{"formula": "Pb₂OsZr₆", "sg": "P6̄2m", "xc": "r²SCAN", "formation energy [eV per atom]": -0.36}
{"formula": "pseudowollastonite-type SrGeO3", "sg": "C2/c", "case": "gap: G0W0", "xc": "the Bethe-Salpeter equation (on r²SCAN's bands, from G0W0's gap)", "calculated photon energy of the first bright exciton (counted from G0W0's gap) [eV]": 5.88}
{"formula": "GaPBr₄Cl₄", "sg": "I4̄", "xc": "r²SCAN+D4", "formation energy [eV per atom]": -0.86}
{"formula": "Rh₂SbTe₂", "sg": "P6₃/mmc", "xc": "r²SCAN+rVV10", "net magnetic moment [μB per atom]": 0.00}
{"formula": "LuPt2Al2", "sg": "I4/mmm", "xc": "r²SCAN", "width of the hyperbolic range of photon energy [eV]": 0.00, "chroma C*": 25, "lightness L*": 85, "redness a*": -1, "yellowness b*": 25, "least plasma energy over polarisations [eV]": 5.64}
{"formula": "RaLiCl₃", "sg": "Pm3̄m", "xc": "r²SCAN", "density [g/cm³]": 4.71, "energy above competing phases [meV/atom]": 19, "cohesive energy [eV/atom]": 3.93}
{"formula": "Nb2CN", "sg": "R-3m", "xc": "r²SCAN", "volume [Å³ per atom]": 11.0}
{"formula": "Bi₂LaO₄I", "sg": "P4/mmm", "xc": "r²SCAN", "static permittivity behind the polarons": 34.1}
{"formula": "SnGeF₄", "sg": "P2₁", "xc": "HSE06", "calculated band gap [eV]": 4.68}
{"formula": "NH4AgMoS4", "sg": "I-4", "xc": "r²SCAN+rVV10", "formation energy [eV per atom]": -0.42}
{"formula": "AcPd3", "sg": "P63/mmc", "xc": "r²SCAN", "volume [Å³ per atom]": 20.1}
{"formula": "Ga₂BeSe₄", "sg": "I4̄", "xc": "r²SCAN", "formation energy [eV per atom]": -0.78}
{"formula": "Li2Mg4Ag2Si3", "sg": "Immm", "xc": "r²SCAN", "net magnetic moment [μB per atom]": 0.00}
{"formula": "TaAu2", "sg": "Immm", "xc": "PBEsol with the coupling to phonons", "Sommerfeld coefficient γ [mJ/(mol K²)]": 3.56}
{"formula": "Te₂ICl", "sg": "C2/m", "xc": "HSE06+D3", "volume [Å³ per atom]": 31.4}
{"formula": "Ga₂InIr", "sg": "P4₂/mnm", "xc": "r²SCAN", "formation energy [eV per atom]": -0.30}
{"formula": "ZrHfSrBaO₆", "sg": "F4̄3m", "xc": "HSE06", "volume [Å³ per atom]": 14.4}
{"formula": "K₂Se₂", "sg": "Cmce", "xc": "r²SCAN+rVV10", "density [g/cm³]": 2.99, "cohesive energy [eV/atom]": 2.90}
{"formula": "ZnNa₂GeSe₄", "sg": "I4̄", "xc": "the Wannier-Mott model (on r²SCAN's masses and permittivity)", "radius of the exciton by the Wannier-Mott model [Å]": 15.4, "binding energy of the exciton by the Wannier-Mott model [eV]": 0.090}
{"formula": "BiLaO₂Br₂", "sg": "P2₁/m", "xc": "r²SCAN, of the electrons alone, at long wavelengths", "birefringence": 0.197, "refractive index": 2.211}
{"formula": "ThPb₂O₄", "sg": "P4/mmm", "xc": "HSE06", "formation energy [eV per atom]": -2.29}
{"formula": "Mo₃MgSeS₃", "sg": "P1̄", "xc": "HSE06", "calculated least direct gap [eV]": 2.19}
{"formula": "Zr₅Cu₃Te₁₂", "sg": "P3̄m1", "xc": "r²SCAN", "reflectance at 58.4 nm by TDDFT [%]": 3.1, "reflectance at 30.4 nm by TDDFT [%]": 0.44, "depth of absorption at 58.4 nm by TDDFT [nm]": 38.5, "depth of absorption at 30.4 nm by TDDFT [nm]": 20.2}
{"formula": "Hg3SiTe2F6", "sg": "P-3m1", "xc": "r²SCAN+D4", "volume [Å³ per atom]": 19.5}
{"formula": "BaPbO2", "sg": "Fdd2", "xc": "r²SCAN", "calculated band gap [eV]": 2.57}
{"formula": "AlIn₃Se₅S", "sg": "Pm", "xc": "r²SCAN", "formation energy [eV per atom]": -0.77}
{"formula": "KCaIrH6", "sg": "P3m1", "xc": "r²SCAN", "calculated least direct gap [eV]": 3.64}
{"formula": "Al₂NiCa", "sg": "Cmcm", "xc": "PBEsol", "calculated band gap [eV]": 0.00}
{"formula": "PtRb₂H₄", "sg": "I4/mmm", "xc": "r²SCAN", "net magnetic moment [μB per atom]": 0.00}
{"formula": "PtBaSb", "sg": "P6̄m2", "case": "element: Sb", "xc": "PET-OMAD, harmonic (on a structure that the potential relaxed and DFT didn't)", "lowest optical phonon at Γ (negative if imaginary) by a learned potential [cm⁻¹]": 41, "highest phonon at Γ without the LO shift by a learned potential [cm⁻¹]": 178, "lowest phonon among the waves that double the cell (negative if imaginary) by a learned potential [cm⁻¹]": 41, "most imaginary phonon (negative, or 0 if there is none) by a learned potential [cm⁻¹]": 0, "top of the phonon spectrum by a learned potential [cm⁻¹]": 181, "mean phonon frequency by a learned potential [cm⁻¹]": 91}
{"formula": "HfNF", "sg": "Pmmn", "xc": "r²SCAN+rVV10", "static dielectric constant": 24.2}
{"formula": "Re₂Pb₅O₁₂", "sg": "P1̄", "xc": "r²SCAN+rVV10", "lowest optical vibration at Γ [cm⁻¹]": 14, "highest vibration at Γ, with the longitudinal shift [cm⁻¹]": 1001, "least principal static permittivity": 14.63}